Calculated properties

Formula  Case  Theory  Remark  Eb(F) referenced to F interstitial 7.0 Å inside a-InGaZnO₄, bound > 0, EF = midgap of a-InGaZnO₄ [eV]
Al_Ga accompanied by added F near the interface of an a-SiO₂ layer on a-InGaZnO₄ (model #2)  6.4 Å into the amorphous InGaZnO4 from interface 1  DFT-HSE06  one site in one model; includes a wider rearrangement of the stack; its depth differs with its charge; not checked against measurements  0.17